Q: What does r2SCAN+rVV10 give for single Sb atom on freestanding pristine monolayer InSe (remark: not checked against measurements; assumes that the spin changes freely)?
A: The through-sheet diffusion barrier from the deepest site is 1.30 eV.

Task: estimate the binary-encounter-Bethe (BEB) theory on G0W0 levels//ωB97X-D3(BJ) result for gaseous CFI3 (name: fluorotriiodomethane) (remark: this method missed its lab check).
Answer: maximum total electron-impact ionization cross section 18.7 Å²

Q: What does rev-vdW-DF2 give for adsorbed Ru(CH2CHCHCH2)(CO)3 on Ru(0001) with preadsorbed NH at 7.5 per nm² (slab cell with a surface area of 1.59 nm²) (remark: this method missed its lab check on clean surfaces; a ligand is bound by another atom than usual; the layer has a lower arrangement that the search missed; it binds differently on the clean surface)?
A: The weakening of adsorption relative to the clean surface (positive if weaker) is 1.41 eV.

Task: estimate the r2SCAN meta-GGA result for the nitrogen vacancy with an added chlorine atom near the interface of Si3N4 deposited on the polar faces of Al0.25Ga0.75N (1.2 Å into a-Si3N4 from interface 1, where Si3N4 meets the metal-polar (0001) face of Al0.25Ga0.75N) (remark: one site in one model; a metastable level in HSE06; includes a wider rearrangement of the stack; the same calculation in HSE06 missed its lab check).
Answer: Et − Ev (+1/0), Al0.25Ga0.75N 2.18 eV

Q: What does rev-vdW-DF2 give for an ordered monolayer of C6H6O (R-OH → RO* + ½ H2, R = phenyl) on bare NiAl(110) (remark: this kind of calculation missed its lab check)?
A: The optimal packing density in terms of energy per molecule, comparing 3.46 and 4.33 is 4.33 molecules/nm².

Task: estimate the DFT (PBEsol) result for interfacial Zn at coincident Mo(110)/Ru(0001) (Γ = 1/1.05 atoms/nm², 15:16 interface supercell, twisted by 24.7°, Ru lattice strained 3% and 0.9%) (remark: the same calculation in r2SCAN missed its lab check; an idealized interface, with no sites tried inside the Ru).
Answer: change in ideal work of separation per segregant atom, Rice-Wang thermodynamic model, segregant on the Mo fracture surface (negative if embrittling) -0.55 eV

Q: What does optB86b-vdW on r2SCAN geometries give for silicon-site ruthenium in niobium disilicide (NbSi2) [P6222] (chemical potentials bounded by the elemental phases or spontaneous vacancy formation, competing compounds not considered) (remark: not checked against measurements)?
A: The solution energy of Ru under Nb-rich conditions, relative to bulk Ru is 1.04 eV and the solution energy of Ru under Si-rich conditions, relative to bulk Ru is 1.84 eV.

Q: What does r2SCAN meta-GGA give for an O atom (neighbours Zn at 1.96 Å (which has 5 O), In at 2.12 Å (6 O), In at 2.17 Å (6 O), In at 2.42 Å (6 O)) in amorphous In-Zn mixed oxide with a molar In-to-Zn ratio of 2:1 (melt-quench model no. 8, without defects) (remark: not checked against measurements; a learned potential made the glass)?
A: The initial-state O 1s core-level shift (CLS) from the mean O binding energy in the defect-free film is -0.40 eV.